formula; symmetry; system; theory; result
tetragonal BaTe2; I4/mcm; -; r2SCAN; "volumetric mass density 5.49 g cm⁻³; ΔE vs. competing phases -16 meV atom⁻¹; cohesive energy (E_coh) 3.62 eV per atom"
triclinic CaH6O8Si2; P1; -; r2SCAN+rVV10; calculated E_gap 5.75 eV
orthorhombic Lu2O5Zr; Cmcm; -; r2SCAN; atomic volume 14.9 Å³/atom
triclinic Br3V; P-1; u: 6.4, double counting: following, kelvin: 600; PBEsol+DMFT at 600 K with U = 6.4 eV, paramagnetic; "largest long-lived local moment of the paramagnet along a single axis from dynamical mean-field theory 2.1 μB; largest instantaneous local magnetic moment along one axis from DMFT 2.32 μB"